Sc4Co5RhSn4 (Pm) by PET-OMat-S (machine-learned potential) => vt (polycrystal) 2.885 km s⁻¹, Debye temperature from elastic constants 372.5 K
fluorite-type PtSn2(110) slab (Fm-3m), 4.6 Å slab by HSE12s+SOC => theoretical band gap Eg 0.0 eV